| Crystal | Space group | System | Theory | Remark | Result |
|---|---|---|---|---|---|
| Ga$_{3}$Al$_{2}$P$_{2}$Sb$_{3}$(11$\bar{2}$0) surface | R3m | 6.2 Å thick film | PET-OMat-S (machine-learned potential) | - | specific surface energy 0.5 J m⁻² |
| In2Ga3AlSb6 | Pm | neutral Sb interstitial, 24-atom cell, from the pure elements | SCAN+rVV10 | doubtful: it includes the strain energy of another functional's geometry | E$_{form}$ 2.7 eV |
| SnGe6Si | Amm2 | neutral Ge-on-Si antisite, 32-atom cell | DFT-HSE06 | - | theoretical largest eigenvalue gap in the neighborhood of the Fermi level 0.214 eV; theoretical HOMO-LUMO energy gap ΔE$_{HL}$ 0.214 eV |
| Ag$_{3}$CuIn$_{3}$(10$\bar{1}$0) surface | P6$_{3}$/mmc | 14.4 Å thick film | DFT-HSE06 | - | theoretical VBM–CBM gap 0.0 eV |
| CsNaHgTe$_{2}$ | I$\bar{4}$m2 | neutral antisite Te on the Hg sublattice (TeHg), 45-atom simulation cell, with respect to the elemental phases | DFT-r2SCAN | - | E$_{form}$ 1.1 eV |
| B2 USb(110) surface | - | 13.0 Å thick film | rVV10 | - | specific surface energy 1.0 J m⁻² |
| Mn$_{2}$FePdNi$_{2}$ | P4mm | - | DFT-PBEsol | - | polycrystalline transverse sound velocity 2.803 km s⁻¹; Debye temperature (elastic) 405.3 K |
| Mn$_{2}$Fe$_{3}$Ni$_{3}$ | P4mm | neutral Mn vacancy defect (VMn) (next to 4 Fe and 8 Ni), 32-atom simulation cell, with respect to the elemental phases | DFT-r2SCAN | - | E$_{form}$ 2.5 eV |
| Cs3K2AuAs2 | - | (11-20) film, about 9 Å thick (on the ordered crystal's own axes), with Cu for the outermost Au | DFT-PBEsol | doubtful: the gap is so narrow that the bands may be crossed or inverted | theoretical smallest valence-to-conduction band gap at the same k-point 0.193 eV |
| Ir4Rh4Zn4Al3In | P-42m | - | DFT-HSE06 | - | IrRhZnAl–IrRhZnIn mixing energy (P$\bar{4}$3m endmembers as reference) 16.88 meV/atom |
| In$_{3}$GaAl$_{4}$As$_{8}$ | Pm | - | DFT-HSE06 | - | volume per atom 25 A^3/atom |
| Nb$_{2}$W$_{3}$Mo$_{4}$ | P$\bar{3}$m1 | - | DFT-PBEsol | - | incompressibility 273 GPa |
| La$_{2}$ZnPtO$_{6}$(010) surface | P2$_{1}$/c | 11.4 Å thick film | DFT-PBEsol | - | IP 5.2 eV |
| hexagonal InZr₄SiC₂ | P6̄m2 | neutral carbon interstitial, supercell size: 32 atoms | DFT-HSE06 | - | density of states within about 0.4 eV of the Fermi energy 0.280 states/eV per atom |
| Co$_{2}$Ni$_{8}$Zn | C2/m | - | DFT-HSE06 | - | density of states within about 0.4 eV of the Fermi energy 0.313 states/eV per atom; spin polarization near the Fermi level -32.08 %; largest atomic spin magnetic moment 2.158 μB |
| Ba3SiO | I4/mcm | - | LAK | doubtful: it includes the strain energy of another functional's geometry | E$_{form}$ -1.3 eV/atom |
| PtTeSe$_{4}$ | - | two-dimensional (2D) nanosheet | DFT-PBEsol | - | electron affinity (EA) 4.6 eV |
| InAl$_{2}$P$_{2}$As(010) surface | Cm | 10.0 Å thick film | DFT (LDA) | - | IP 5.6 eV |
| Ag$_{5}$Hg$_{4}$P$_{8}$Cl$_{5}$ | C2/m | neutral Ag vacancy defect (VAg) (3-fold site), 44-atom simulation cell, with respect to the elemental phases | DFT-HSE06 | doubtful: it includes the strain energy of another functional's geometry | E$_{form}$ 1.8 eV |
| Ca$_{2}$Pt$_{4}$GaSn$_{3}$ | P$\bar{4}$m2 | neutral native Ca interstitial ($\mathrm{Ca_{i}}$), 30-atom simulation cell, with respect to the elemental phases | DFT-PBEsol | - | E$_{form}$ 1.1 eV |
| Ca$_{6}$SeTe$_{5}$ | C2/m | - | DFT-HSE06 | - | theoretical largest eigenvalue gap in the neighborhood of the Fermi level 2.457 eV; theoretical HOMO-LUMO energy gap ΔE$_{HL}$ 2.457 eV |
| ZrIrCo4 | F-43m | Ni substituting for Co, 1 in 16 | PBEsol+DMFT | - | max. long-lived d moment (PM state) 0.682 μB; highest instantaneous on-site magnetic moment of the d electrons 1.563 μB |
| MoNi$_{2}$Al | P4/mmm | - | WC | - | density of states within about 0.2 eV of the Fermi energy 0.812 states/eV per atom; average Fermi velocity 3.818 10⁵ m/s |
| Ru3RhPt2 | P3m1 | (11-20) surface, 5.4 Å film | r²SCAN+D3(BJ) | - | work function φ 4.8 eV |